[DFT (r2SCAN)] Zr2TiC2 [C2/m]: energy relative to the most stable decomposition products = 43 meV/atom, cohesive energy Ec = 7.11 eV/atom, DOS at the Fermi level = 0.42 per eV per atom